Computed values

Calculations on W replacing Ga, plus added F, near the interface of an amorphous HfO2 layer on amorphous InGaZnO4 (z = 1.4 Å into amorphous InGaZnO4, with z = 0 at interface 1) with DFT (r2SCAN) (remark: one site in one model; shallow levels aren't counted; includes a wider rearrangement of the stack) yield a most stable charge state over the full EF range of the a-InGaZnO4 bandgap of 2 e.

Calculations on the attack of aqueous HF2⁻, accompanied by NH4⁺, that breaks the Ge–Ge bond of the Ge cluster model GeH(GeH3)2-GeH3 (1 M pre-complexed etchant, +3 explicit H2O, direct reaction, no adduct formed) with ωB97M-V/C-PCM//B3LYP-D4 (remark: this method missed its lab check; the change with temperature is unreliable; rough, as its top isn't a saddle; ωB97M-V's barriers for Ge and SiGe are far above those from measured etch rates) yield a common logarithm of the transition-state theory (TST) rate per bond per second with 1 molar pre-associated etchant at 80 °C of -13.5.